First-principles data

Formula, Space group, Case, Method, Remark, Result
SiSe2, P21/c, "Bi substituting for Si (site 1 of 2), 1 in 8", r2SCAN+D3(BJ), -, lattice constant a 6.382 angstrom; b 16.95 angstrom; cell parameter along the c axis 6.196 angstrom; mean dopant–neighbour distance over the 4 closest atoms 2.768 angstrom; per-atom volume change ΔV/V_0 1.980 %
VMnFeCo, F-43m, -, DFT (r2SCAN), doubtful, enthalpy of formation -0.22 eV/atom
Heusler TiCo2Al, Fm-3m, "Nb substituting for Al, 25% Nb", DFT (r2SCAN), -, lattice constant a 5.897 angstrom; mean dopant–neighbour distance over the 8 closest atoms 2.537 angstrom; per-atom volume change ΔV/V_0 5.112 %
Y₃GeTe₂, "Immm, orthorhombic", -, PET-OMat-S (machine-learned potential), -, isotropic shear modulus μ (Hill approximation) 32.43 GPa; modulus of elasticity (Hill average) 82.27 GPa; Hill-averaged Poisson ratio 0.269; longitudinal wave speed c_L in a polycrystal 4.196 km s⁻¹; aggregate shear-wave velocity V_S 2.360 km s⁻¹; θ_D from elastic constants 256.7 K
MgIr₄Zn₂Ga, "P4/mmm, tetragonal", "neutral zinc-site vacancy (site 2 of 2), supercell size: 32 atoms, reference: pure elements", DFT (r2SCAN), -, E_form 3.47 eV
Au₂InBSe₄, "I-4, tetragonal", -, SCAN+rVV10, -, enthalpy of formation -0.13 eV/atom
CsAgTeS₃, "P2₁/c, monoclinic", "(001) slab, 12.2 Å thick film", HISS+SOC, -, calculated lowest direct band-gap energy E_dir 0.579 eV
Hf₃P, "I-4, tetragonal", "(110) slab, 15.0 Å thick film", MACE-MPA-0 (machine-learned potential), -, surface formation energy 1.75 J/m2
VNb₂TaC₄, "R-3m, rhombohedral", "germanium on the carbon site (next to 3 Nb and 3 Ta), 1 in every 16 substituted", DFT (LDA), doubtful: it includes the strain energy of another functional's geometry, substitutional energy 4.10 eV
suredaite (PbSnS₃), -, "(010) slab, 3.9 Å thick film", DFT (LDA), -, IP 6.26 eV
Hf3FePt12, P4/mmm, "neutral Fe-on-Hf antisite (site 1 of 2), 32-atom cell", DFT (r2SCAN), -, average nearest-neighbor outward relaxation at the defect site -0.019 angstrom; largest displacement of a host atom 0.073 angstrom
Ti₅In₂Bi, "I4/mmm, tetragonal", "(100) slab, 4.2 Å thick film", DFT-PBEsol, -, workfunction 4.07 eV
Ni₃CuAl₂, "P4/mmm, tetragonal", "neutral nickel-site vacancy (next to 8 Al and 6 Ni), supercell size: 24 atoms, reference: pure elements", hybrid DFT (HSE06), doubtful: it includes the strain energy of another functional's geometry, E_form 1.36 eV
BaBF₅, "Pmn2₁, orthorhombic", "(100) slab, 12.4 Å thick film", hybrid DFT (HSE06), -, IP 9.79 eV
SnGe₃, "P-6m2, hexagonal", "gallium on the germanium site (site 4 of 6), 1 in every 36 substituted", DFT (r2SCAN), -, lattice constant a 4.166 angstrom; cell parameter along the c axis 27.48 angstrom; mean dopant–neighbour distance over the 4 closest atoms 2.580 angstrom; per-atom volume change ΔV/V_0 -0.121 %
Ir₈Cu, "I4/mmm, tetragonal", "(110) slab, 11.4 Å thick film", DFT (r2SCAN), -, surface formation energy 3.05 J/m2